First-principles data

When ZnHg5S4TeSe (Pm) is calculated with Stillinger-Weber (force field) (remark: without LO-TO splitting), the top zone-centre optical mode is 413 cm⁻¹.

We ran PBEsol on Sc4ZnAuAg6 (I4mm) (remark: without LO-TO splitting) and found that its top zone-centre optical mode is 240 cm⁻¹.

When PtPdCo4 (Cm) is calculated with EAM (force field) (remark: without LO-TO splitting), the top zone-centre optical mode is 279 cm⁻¹.

When MoTi3Ge2 (P-3m1) is calculated with PET-OMat-S (machine-learned potential) (remark: without LO-TO splitting), the top zone-centre optical mode is 303 cm⁻¹.